Simulation summary

Calculations on platinum at the indium position in bixbyite In₂O₃ in Ia3̄, No. 206 (In site of S₆ symmetry, charge state +2, 1 unpaired electrons, carrier scattering excluded, 1×10^20 cm^-3 defects) with HSE06 (partly with r2SCAN force constants) + T-matrix and Boltzmann transport (remark: the same calculation in r2SCAN missed its lab check on dopants that give free carriers; leaves out scattering by the defect's spin or reorientation) yield a mode-averaged phonon scattering rate at 0.5 THz due solely to defect-induced mass disorder of 0.0074 ns⁻¹, a mode-averaged phonon scattering rate at 1 THz due solely to defect-induced mass disorder of 0.13 ns⁻¹, a mode-averaged phonon scattering rate at 1.5 THz due solely to defect-induced mass disorder of 0.87 ns⁻¹, a mode-averaged phonon scattering rate at 2 THz due solely to defect-induced mass disorder of 4.8 ns⁻¹, a mode-averaged phonon scattering rate at 3 THz due solely to defect-induced mass disorder of 36 ns⁻¹ and a mode-averaged phonon scattering rate at 4 THz due solely to defect-induced mass disorder of 26 ns⁻¹.
Calculations on Mn on C's site in 4H-SiC in P63mc (4H polytype, quasi-cubic (k) C site, charge +1, 2 unpaired electrons, Mn relaxed off the site, like an interstitial beside a vacancy, no free-carrier scattering, 1e20 defects/cm³) with r2SCAN + T-matrix and Boltzmann transport (remark: this method missed its lab check on dopants that give free carriers; leaves out scattering by the defect's spin or reorientation) yield a mode-averaged phonon scattering rate at 2 THz due solely to defect-induced mass disorder of 0.18 ns⁻¹, a mode-averaged phonon scattering rate at 3 THz due solely to defect-induced mass disorder of 1.1 ns⁻¹, a mode-averaged phonon scattering rate at 4 THz due solely to defect-induced mass disorder of 4.5 ns⁻¹, a mode-averaged phonon scattering rate at 6 THz due solely to defect-induced mass disorder of 56 ns⁻¹, a mode-averaged phonon scattering rate at 8 THz due solely to defect-induced mass disorder of 120 ns⁻¹ and a mode-averaged phonon scattering rate at 12 THz due solely to defect-induced mass disorder of 49 ns⁻¹.
With r2SCAN + T-matrix and Boltzmann transport, we obtain for boron at the gallium position in ZnInGaO₄ in R3m, No. 160 (ordered model, q = +2, B relaxed off-site, without phonon–carrier scattering, n_def = 1×10²⁰ cm⁻³) (remark: this method missed its lab check on dopants that give free carriers; the real, disordered material conducts heat much less well) a mode-averaged phonon scattering rate at 1.5 THz due solely to defect-induced mass disorder of 0.34 ns⁻¹ and a mode-averaged phonon scattering rate at 4 THz due solely to defect-induced mass disorder of 3.6 ns⁻¹.
Calculations on chromium at the tin position in tetragonal rutile SnO₂ (1×10^20 uncharged defects per cm³, each with 2 unpaired electrons) with r2SCAN + T-matrix and Boltzmann transport (remark: this method missed its lab check; leaves out scattering by the defect's spin or reorientation) yield a mode-averaged phonon scattering rate at 1.5 THz due solely to defect-induced mass disorder of 0.24 ns⁻¹, a mode-averaged phonon scattering rate at 2 THz due solely to defect-induced mass disorder of 0.80 ns⁻¹, a mode-averaged phonon scattering rate at 3 THz due solely to defect-induced mass disorder of 4.9 ns⁻¹, a mode-averaged phonon scattering rate at 4 THz due solely to defect-induced mass disorder of 23 ns⁻¹, a mode-averaged phonon scattering rate at 6 THz due solely to defect-induced mass disorder of 45 ns⁻¹ and a mode-averaged phonon scattering rate at 8 THz due solely to defect-induced mass disorder of 38 ns⁻¹.
With r2SCAN + T-matrix and Boltzmann transport, we obtain for gold at the gallium position in zinc blende GaAs in F4̄3m, No. 216 (1×10^20 uncharged defects per cm³, each with 2 unpaired electrons) (remark: this method missed its lab check; leaves out scattering by the defect's spin or reorientation; rough, as its electronic state depends on the k-points; sensitive to a small gap between the defect's levels) a mode-averaged phonon scattering rate at 0.5 THz due solely to defect-induced mass disorder of 0.040 ns⁻¹, a mode-averaged phonon scattering rate at 1 THz due solely to defect-induced mass disorder of 1.1 ns⁻¹, a mode-averaged phonon scattering rate at 1.5 THz due solely to defect-induced mass disorder of 24 ns⁻¹, a mode-averaged phonon scattering rate at 2 THz due solely to defect-induced mass disorder of 63 ns⁻¹, a mode-averaged phonon scattering rate at 3 THz due solely to defect-induced mass disorder of 25 ns⁻¹ and a mode-averaged phonon scattering rate at 4 THz due solely to defect-induced mass disorder of 9.1 ns⁻¹.
With PBEsol (partly with r2SCAN force constants) + T-matrix and Boltzmann transport, we obtain for a strontium substitutional in diamond (C) (defect conc. 1E20/cm3, q = +1, 3 unpaired e⁻, excl. free-carrier scattering) (remark: the same calculation in r2SCAN missed its lab check on dopants that give free carriers; leaves out scattering by the defect's spin or reorientation; from a small supercell, whose images affect the defect strongly) a mode-averaged phonon scattering rate at 4 THz due solely to defect-induced mass disorder of 2.7 ns⁻¹, a mode-averaged phonon scattering rate at 6 THz due solely to defect-induced mass disorder of 31 ns⁻¹, a mode-averaged phonon scattering rate at 8 THz due solely to defect-induced mass disorder of 440 ns⁻¹, a mode-averaged phonon scattering rate at 12 THz due solely to defect-induced mass disorder of 140 ns⁻¹, a mode-averaged phonon scattering rate at 16 THz due solely to defect-induced mass disorder of 65 ns⁻¹ and a mode-averaged phonon scattering rate at 24 THz due solely to defect-induced mass disorder of 79 ns⁻¹.
With PBEsol (partly with r2SCAN force constants) + T-matrix and Boltzmann transport, we obtain for Ce on Zn's site in wurtzite ZnO in P63mc (charge +2, no free-carrier scattering, 1e20 defects/cm³) (remark: the same calculation in r2SCAN missed its lab check on dopants that give free carriers) a mode-averaged phonon scattering rate at 1.5 THz due solely to defect-induced mass disorder of 2.4 ns⁻¹, a mode-averaged phonon scattering rate at 2 THz due solely to defect-induced mass disorder of 16 ns⁻¹, a mode-averaged phonon scattering rate at 3 THz due solely to defect-induced mass disorder of 25 ns⁻¹ and a mode-averaged phonon scattering rate at 4 THz due solely to defect-induced mass disorder of 18 ns⁻¹.
Calculations on I on Ge's site in diamond-cubic Ge in Fd-3m (charge +1, no free-carrier scattering, 1e20 defects/cm³) with PBEsol (partly with r2SCAN force constants) + T-matrix and Boltzmann transport (remark: the same calculation in r2SCAN missed its lab check on dopants that give free carriers; rough, as its electronic state depends on the k-points; the host's gap nearly or wholly closes in this functional; the force constants are rough) yield a mode-averaged phonon scattering rate at 0.5 THz due solely to defect-induced mass disorder of 0.0082 ns⁻¹, a mode-averaged phonon scattering rate at 1 THz due solely to defect-induced mass disorder of 0.18 ns⁻¹, a mode-averaged phonon scattering rate at 1.5 THz due solely to defect-induced mass disorder of 2.5 ns⁻¹, a mode-averaged phonon scattering rate at 2 THz due solely to defect-induced mass disorder of 16 ns⁻¹, a mode-averaged phonon scattering rate at 3 THz due solely to defect-induced mass disorder of 9.2 ns⁻¹ and a mode-averaged phonon scattering rate at 4 THz due solely to defect-induced mass disorder of 3.9 ns⁻¹.